{"compound": "In₅AlAs₂Sb₄", "space_group": "Pm, no. 6", "system": "Hf(In) center (site 1 of 5), on 1 of 10 sublattice sites", "method": "SCAN+rVV10", "remark": "doubtful: it includes the strain energy of another functional's geometry", "substitution energy E_sub [eV]": 1.05}
{"compound": "Pb₇S₂Se₂Te₃", "space_group": "C2/m, no. 12", "system": "neutral Vac(Pb) center (site 1 of 4), periodic cell with 42 atoms", "method": "r2SCAN", "average outward displacement of the defect's nearest neighbors [Å]": 0.041, "maximum displacement of a host atom from its unrelaxed position [Å]": 0.162}